DFT results

DFT (r2SCAN) gives GdV3O6 (space group P212121) a magnetic moment of 0.25 Bohr magnetons per atom. DFT (r2SCAN) predicts that Ga3BN4 (space group P1) has a magnetic moment of 0.00 Bohr magnetons per atom.